DFT results

With DFT-r2SCAN, we obtain for Si substituting for Sb in CaFe4Sb12 in Im-3 (1 in 24) (remark: doubtful) a DOS within ~0.4 eV of E_F of 0.448 states/eV per atom. Calculations on WPdP₂ in #194 with DFT-HSE06 yield a DOS within ~0.4 eV of E_F of 0.177 states/eV per atom. With DFT (LDA), we obtain for the point defect P_C in Sc₄GeC₂Bi in #187 (1 in 8) (remark: doubtful: the cells may differ in a second way, such as a distortion that only some of them made, so their differences needn't come from the stated change) a DOS within ~0.4 eV of E_F of 0.321 states/eV per atom. Calculations on Sn₃AlAu₂Ag₁₀ in #25 (close pair) with DFT-PBEsol yield a DOS within ~0.4 eV of E_F of 0.278 states/eV per atom and a pair binding energy (negative = bound) of 0.108 eV. Calculations on SnNbBa₂O₆ in #225 with TASK yield a DOS within ~0.4 eV of E_F of 0.178 states/eV per atom. With DFT-r2SCAN, we obtain for the point defect V_C⁰ (site 4 of 4) in Al₂Ta₃Zr₃C₄ in #156 (36-atom cell) a DOS within ~0.4 eV of E_F of 0.349 states/eV per atom. With DFT-PBEsol, we obtain for AlCu₆Mg in #38 a DOS within ~0.4 eV of E_F of 0.296 states/eV per atom. With DFT-PBEsol, we obtain for the point defect Ni_Cu in Ga₅Cu₂Ba in #71 (1 in 8) a DOS within ~0.4 eV of E_F of 0.330 states/eV per atom. Calculations on Ti3Nb3Al10 in Cmmm with DFT-r2SCAN yield a DOS within ~0.4 eV of E_F of 0.483 states/eV per atom. With DFT-HSE06, we obtain for Ga₆Pt₄La in #187 a DOS within ~0.4 eV of E_F of 0.307 states/eV per atom. Calculations on ordered Hf₀.₅Zr₀.₅IrNi in #6 with r2SCAN-L yield a DOS within ~0.4 eV of E_F of 0.739 states/eV per atom. With DFT-PBEsol, we obtain for Rh2PdSn in I4/mmm a DOS within ~0.4 eV of E_F of 1.099 states/eV per atom. With r2SCAN+rVV10, we obtain for the point defect Si_Ir⁰ (site 1 of 3) in CoIr₃La₂Si₄ in #115 (30-atom cell) a DOS within ~0.4 eV of E_F of 0.424 states/eV per atom. Calculations on Ta5Nb3C8 in R-3m with MS0 yield a DOS within ~0.4 eV of E_F of 0.324 states/eV per atom. With BEEF-vdW, we obtain for Al₄Zn₄Ag₃ in #2 a DOS within ~0.4 eV of E_F of 0.305 states/eV per atom. Calculations on the point defect Al_Ge in GaZn₂LaGe in #67 (1 in 6) with DFT-PBEsol yield a DOS within ~0.4 eV of E_F of 0.251 states/eV per atom. With r2SCAN+D3(BJ)-ATM, we obtain for the point defect Ge_Sn in SnIn₂Rh₂ in #127 (1 in 6) a DOS within ~0.4 eV of E_F of 0.421 states/eV per atom. With v2-sregTM, we obtain for the point defect Mo_Au in beta-AuTi₃ (25% Mo) a DOS within ~0.4 eV of E_F of 1.284 states/eV per atom. Calculations on Ga₆CuPd₅ in #12 with DFT-PBEsol yield a DOS within ~0.4 eV of E_F of 0.301 states/eV per atom. Calculations on ZnAu₂Pd₂ in #69 with HSEsol yield a DOS within ~0.4 eV of E_F of 0.215 states/eV per atom. Calculations on the point defect Pb_Sn (next to 4 Sn and 2 Te) in Sn₃Te in #123 (1 in 24) with DFT (LDA) yield a DOS within ~0.4 eV of E_F of 0.451 states/eV per atom. Calculations on the point defect Nᵢ⁰ in Ga₃Pt₄MnCa₂ in #115 (30-atom cell) with r2SCAN+rVV10 yield a DOS within ~0.4 eV of E_F of 0.376 states/eV per atom, a spin polarization near the Fermi level of 2.90 % and a total magnetization of the cell of 12.4 μB. With DFT-PBEsol, we obtain for the point defect In_Zn in ZnTi₂Sb₃ in #115 (1 in 4) a DOS within ~0.4 eV of E_F of 0.623 states/eV per atom. With DFT-PBEsol, we obtain for the point defect V_La⁰ (next to 3 Rh) in CoRh₃La₈ in #166 (24-atom cell) a DOS within ~0.4 eV of E_F of 0.922 states/eV per atom.